Simulation summary

## Mo9Hf7Si8 (110) surface (space group Pm)
r²SCAN results
surface energy per unit area: 2.22 J m-2

## CaSb2O6 (0001) surface (space group P63/mcm)
r²SCAN results
VBM depth below vacuum: 5.60 eV

## CdSe2 (space group Pnnm), H(i)
the study of a defect (r2SCAN+rVV10, against HSE06's band edges) results
energy of formation of the defect with the Fermi energy at the gap centre, in the growth limit that favours it: 1.35 eV

## Cr4UC4 (space group I4/m)
r²SCAN results
magnetic moment: 0.00 μB per atom

## Mg5Rb6Br2Cl14 (space group I4mm)
r²SCAN results
electronic dielectric permittivity ε_el (r2SCAN meta-GGA): 2.70

## α-PbO2 (space group Pbcn)
HSE results
calculated E_g^dir: 0.20 eV

## RbSc3O5 (space group C2/m)
r2SCAN+rVV10 results
volume per atom: 13.9 Å³ per atom

## In2AgAsSe2 (001) surface (space group I-4m2)
r2SCAN+rVV10 results
VBM depth below vacuum: 5.34 eV

## MgLiNaGeSe4 (space group I-4)
r2SCAN+rVV10 results
magnetic moment: 0.00 μB per atom

## RbYHf2O6 (space group P21/c)
r²SCAN results
ρ: 7.30 g cm⁻³
energy relative to the most stable decomposition products: 19 meV per atom
cohesion energy: 6.96 eV/atom

## CaMn3O6 (space group P21/c)
r2SCAN+U results
ρ: 4.58 g cm⁻³
energy relative to the most stable decomposition products: 8 meV per atom

## In2Ca10O13 (space group P-1)
r2SCANh results
volume per atom: 13.8 Å³ per atom

## Bi7SnSi5O24As (space group P1)
HSE results
volume per atom: 14.9 Å³ per atom

## Ir2Lu2Sr3Ba3O12 (space group R32)
HSE results
calculated electronic band gap: 3.55 eV

## FeGe16Si6O48P (100) surface (space group C2)
r²SCAN results
surface energy per unit area: 1.01 J m-2

## CaZrSb2 (space group P-3m1), (01-11) surface
r²SCAN results
surface energy per unit area: 0.79 J m-2

## NaCa2ScSb2N6 (space group C2/m)
r2SCAN+rVV10 results
volume per atom: 12.6 Å³ per atom

## Be4HgTe5 (space group C2)
HSE results
calculated electronic band gap: 2.37 eV

## Ti6NaB10Sb2 (space group P-3m1)
r2SCAN+rVV10 results
magnetic moment: 0.00 μB per atom

## W3Be2P4N12 (space group Cmcm)
r2SCAN+rVV10 results
elastic shear modulus: 93 GPa
Young's modulus: 226 GPa

## TiBe2Sr4BaN6 (space group P4/nmm)
GGA-PBEsol results
volume per atom: 16.6 Å³ per atom

## FeAlSi4O11 (space group P1)
r2SCAN+U results
bulk modulus B: 48 GPa

## AlGaCu2Se2S2 (space group C2)
DD-r2SCANH with spin-orbit coupling results
DD-r²SCANH direct–fundamental gap difference E_g,dir − E_g: 0.00 eV

## Ti6WN8 (space group Fm-3m)
r²SCAN results
formation enthalpy: -1.60 eV/atom

## Pa7TlO19 (space group P-6c2)
r²SCAN results
ρ: 8.45 g cm⁻³
energy relative to the most stable decomposition products: 66 meV per atom
cohesion energy: 7.23 eV/atom

## BiCu3Ca3P2 (space group Cmcm), spin polarization neglected
r2SCANh results
formation enthalpy: -0.86 eV/atom

## CuHf2Y2Te2 (space group I4/mmm)
r²SCAN results
formation enthalpy: -0.81 eV/atom

## Al2Zn7Mg12 (0001) surface (space group P-3)
PET-MAD, on structures that it relaxed and DFT didn't results
remark: on (0001), next to Mg
H2O dissociation barrier starting from the gas-phase molecule, with energies and relaxed structures from a machine-learned interatomic potential: 0.28 eV
activation energy for H2O* dissociation (ML potential energies and geometries): 0.72 eV
MLIP transition-state energy for H2O dissociation on MLIP-relaxed structures: 0.28 eV
dissociative adsorption energy of H2O with fragments on neighboring sites, relaxed and evaluated with a machine-learned potential: -2.02 eV

## Cd6Hg4GdLiTe6Se6 (space group P1)
r2SCAN+rVV10 results
remark: the magnetic order is undecided
magnetic moment: 0.29 μB per atom

## orthorhombic CuLa2O4
r²SCAN results
site magnetic moment (max.): 0.50 μ_B
μ_0M_s: 0.00 T
energy by which FM order is favored over the best competing order: -99 meV per magnetic atom
observed: ordered moment = 0.5 μB (for Cu, neutron diffraction)

## Bi2S (space group P-3m1)
r2SCAN+rVV10 results
volume per atom: 30.0 Å³ per atom

## AlSb (10-10) surface (space group P63mc)
r²SCAN results
surface energy per unit area: 0.70 J m-2